First-principles data

PBEsol run on half-Heusler NiMnSb (space group F-43m), (110) surface, 6.2 Å film finished: electron work function = 4.46 eV
PBEsol run on RuWN (space group P4/nmm), (100) facet, t_film = 5.6 Å finished: E_surf = 2.60 J m-2
HSE06 run on Ge2SbBiSe5 (space group P3m1), sheet, 1 layer (remark: doubtful) finished: electron affinity (EA) = 4.62 eV
LDA run on SnSiO₄ (space group C2) finished: E_form = -2.18 eV/atom